At the PBEsol level, Rh2ScSi (I4/mmm) shows a bulk modulus K of 202 GPa. According to TM, a (001)-oriented surface of CdPb4S5 (I4/m) (11.7 Å thick layer) has a conduction band minimum below the vacuum level of 2.95 eV. According to PBEsol, GaFe14Mn (Cmmm) has a density of electronic states g(E) within roughly 0.4 eV on either side of the Fermi level of 0.993 states/eV per atom, a spin polarisation of the electronic states near the Fermi level of 24.98 % and a largest atomic spin magnetic moment of 2.260 μ_B. According to r2SCAN+D3(BJ), a sheet of SnCu2Br6 (R-3) (thickness of 3 layers) has a cleavage energy of 0.26 J m-2. At the HISS level, Bi5HfLa3 (P6_3/mcm) shows a density of electronic states g(E) within roughly 0.4 eV on either side of the Fermi level of 0.265 states/eV per atom. At the PBEsol+DMFT level, a Ru-for-Co substitution (8-fold site) in Ga3Co4Mn (R-3m) (substituted fraction x = 1/16) shows a maximum dynamically screened moment of a d shell in the paramagnetic state of 3.346 μ_B and a max. instantaneous d moment of 3.544 μ_B. According to vdW-DF-cx, a (101)-oriented surface of Zn4Cu4Ca (I4/m) (7.6 Å thick layer) (remark: doubtful) has a density of electronic states g(E) within roughly 0.2 eV on either side of the Fermi level of 0.418 states/eV per atom. At the r2SCAN level, an Al-for-Co substitution in CoFe7 (Pmmm) (substituted fraction x = 1/4) (remark: doubtful: it includes the strain energy of another functional's geometry) shows a substitutional energy of -0.24 eV. At the rev-vdW-DF2 level, PdSiSe3 (C2/m) shows a median energy of optical excitations of 3.269 eV and a hole effective mass (harmonic mean over directions) of 1.359 mₑ. At the r2SCAN level, the (0001) surface of Co2Ni2Cu3 (R-3m) (14.3 Å film) shows a computed E_gap of 0.00 eV. At the BEEF-vdW level, a Co-for-Ni substitution (next to 12 Ni) in ZnNi7 (Fm-3m) (substituted fraction x = 1/28) shows a density of electronic states g(E) within roughly 0.4 eV on either side of the Fermi level of 1.282 states/eV per atom, a spin polarisation of the electronic states near the Fermi level of -53.14 %, a net magnetic moment of the simulation cell (spin only) of 14.55 μ_B and a largest atomic spin magnetic moment of 1.770 μ_B. According to r2SCAN, the neutral Ge vacancy (site 1 of 3) in Ge3Si3N8 (Cc) (28-atom supercell) has a net magnetic moment of the simulation cell (spin only) of 2 μ_B and a largest atomic spin magnetic moment of 0.669 μ_B. At the HSE06 level, the (10-10) surface of Ni3Sn (P63/mmc) (4.5 Å film) shows a density of electronic states g(E) within roughly 0.2 eV on either side of the Fermi level of 0.518 states/eV per atom. According to r2SCAN, the (110) surface of NiVO4 (C2/c) (4.5 Å film) has a VBM depth below vacuum of 7.21 eV. At the HSE06 level, the (110) surface of ScZrPtPd (F-43m) (9.3 Å film) (remark: doubtful: it includes the strain energy of another functional's geometry) shows a surface energy of 1.28 J m-2. At the r2SCAN+D3(BJ)-ATM level, a sheet of Zr3Hf2Se10 (C2/m) (1 ML) shows a computed E_gap of 0.86 eV. At the AM05 level, a Ta-for-Zr substitution in AgZr2S4 (I4_1/amd) (substituted fraction x = 1/8) shows a substitutional energy of 2.00 eV. At the r2SCAN level, a neutral Sb-on-P antisite defect (site 3 of 3) in AlGaPSb (Pm) (24-site supercell, all Δμ = 0 relative to the elemental phases) shows an energy of formation of 1.04 eV. At the PBEsol level, the (010) surface of NbRu4CuAl4 (Amm2) (8.4 Å film) shows a surface energy of 2.29 J m-2. At the HSE06 level, a Nb-for-Mo substitution (site 2 of 4) in Mo4SSeTe6 (P1) (substituted fraction x = 1/16) shows a computed width of the largest electronic gap close to E_F of 0.546 eV and a computed occupied-unoccupied gap of 0.000 eV. According to r2SCAN, a neutral Cd-on-Sn antisite defect in SnCd3Te4 (I-42m) (32-site supercell, all Δμ = 0 relative to the elemental phases) has an energy of formation of -1.30 eV. According to PBEsol, a neutral Ti-on-Rh antisite defect in Rh3Ti4 (R-3) (28-atom supercell) has a density of electronic states g(E) within roughly 0.4 eV on either side of the Fermi level of 1.002 states/eV per atom. At the HSE06 level, a neutral He interstitial in Zr6AuGa (Pm-3) (32-atom cell) shows a density of electronic states g(E) within roughly 0.4 eV on either side of the Fermi level of 0.633 states/eV per atom. At the PBEsol level, a (110) film of Pd2Pt3 (approximately 8 Å thick, {100} in cubic notation, with nickel replacing the outermost palladium) shows a WF of 5.47 eV. According to optB88-vdW, a Pd-for-Ni substitution in NiLaN (P4_2/mmc) (doped with 25% palladium) has a density of electronic states g(E) within roughly 0.4 eV on either side of the Fermi level of 0.510 states/eV per atom. At the r2SCAN level, a (001) film of Al2GaCa (thickness ≈ 11 Å, indices referred to the ordered cell, Mg substituted for the outermost Al) shows a WF of 3.21 eV. At the B1WC level, a Se-for-I substitution in CaI2 (R-3m) (substituted fraction x = 1/24) (remark: doubtful: differences from other cells or methods may come from unequal k-meshes, smearings or other settings) shows a largest atomic spin magnetic moment of 0.468 μ_B. According to HSE06, In3Ga3AlP7 (R3m) has a computed width of the largest electronic gap close to E_F of 1.792 eV and a computed occupied-unoccupied gap of 1.792 eV. According to HSE06, W3Ta5 (P4/mmm) has a computed E_gap of 0.00 eV. According to HISS, a (10-11) film of Ba2Sr7 (about 10 Å thick ({811} on the underlying cubic axes)) (remark: doubtful: this k-mesh is coarse for a metal) has a WF of 2.46 eV. At the PBEsol level, the neutral Mo vacancy (next to 2 Mo, 2 Nb and 4 W) in Mo5W2Nb (I4/mmm) (32-site supercell, all Δμ = 0 relative to the elemental phases) shows an energy of formation of 3.57 eV. At the PET-OMat-S (machine-learned potential) level, a (10-10)-oriented surface of Al3Ru6TaTi2 (P-3m1) (11.1 Å thick layer) shows a surface energy of 2.64 J m-2.